| compound | space group | system | functional | remark | result | measured |
|---|---|---|---|---|---|---|
| rhombohedral ZnCuSr₂ | R3m | - | r2SCAN+D3(BJ) | - | wavenumber of the lowest-lying optical phonon at the Brillouin zone centre (negative if imaginary) 66.02 cm^-1 | - |
| orthorhombic MoTiGe | Pmm2 | - | HISS | - | DOS within ~0.2 eV of EF 0.255 states/eV per atom | - |
| rhombohedral ZnSe | R3m | - | PBEsol | - | lattice parameter along the a axis 3.981 Å; c lattice constant 58.63 Å; ρ_calc 5.362 g/cm^3; mean nearest-neighbor separation 2.439 Å | ZnSe (F-43m): density = 5.3 g/cm³ (polycrystal, hot-pressed) |
| cubic Cd₂AgSc | Fm3̄m | - | PBEsol | - | wavenumber of the lowest-lying optical phonon at the Brillouin zone centre (negative if imaginary) 111.3 cm^-1 | - |
| rhombohedral LaHBrI | R3m | - | SevenNet-l3i5+D3(BJ) (machine-learned potential) | - | V/N 27.7 Å^3/atom | - |
| orthorhombic Ta₂MgO₆ | Amm2 | - | PBEsol | doubtful | me* 1.44 m₀ | - |
| cubic AlAsO₄ | F4̄3m | - | B3PW91 | - | calculated direct gap Eg,dir 6.430 eV | - |
| SnGe2SiO8 | P2/m | - | LDA | doubtful: it includes the strain energy of another functional's geometry | ΔEf -2.24 eV per atom | - |
| rhombohedral InAu₂Mg₄ | R3̄m | - | LDA | doubtful: it includes the strain energy of another functional's geometry | ΔEf -0.40 eV per atom | - |
| rhombohedral B₂PN | R3m | - | GW (G0W0@HSE06) | - | calculated E_gap 1.52 eV | - |
| tetragonal Na₃H₂At | I4/mmm | under biaxial strain of -1% in the (001) plane | MS-PBEl | - | calculated E_gap 3.91 eV | - |
| tetragonal K₂RbFrOI₂ | I4mm | - | PBEsol | - | V/N 38.4 Å^3/atom | - |
| rhombohedral Sn₂Pb₃SeTe₄ | R3̄m | - | r²SCAN | - | ΔEf -0.44 eV per atom | - |
| tetragonal Zn₄Ni₂Y | I4/mmm | - | SevenNet-l3i5 (machine-learned potential) | - | C44 27.08 GPa; Hill-averaged Poisson ratio 0.350; longitudinal wave velocity of the polycrystalline aggregate 4.413 km/s; polycrystalline transverse sound velocity 2.118 km/s; Debye temperature (elastic) 287.7 K | - |
| tetragonal Al₂PBi | I4̄2d | uniaxial [001] strain of +1.5% | PBEsol on HSE06 bands + spin-orbit coupling | doubtful | directionally averaged electron mobility at 300 K 447.3 cm² V⁻¹ s⁻¹; electron mobility along the stress direction at 300 K 375.9 cm² V⁻¹ s⁻¹; mean transverse electron mobility (⊥ to the loading axis, 300 K) 482.9 cm² V⁻¹ s⁻¹; Tr(μh)/3 at T = 300 K 191.4 cm² V⁻¹ s⁻¹; mean hole mobility transverse to the applied stress at 300 K 160.2 cm² V⁻¹ s⁻¹ | - |
| rhombohedral PtFrF₆ | R3̄m | +2% biaxial (0001) strain at constant perpendicular cell length | PBEsol | - | DOS within ~0.2 eV of EF 1.735 states/eV per atom; strain energy per atom 1.271 meV/atom; ⟨σ∥⟩ (tension positive) 0.341 GPa | - |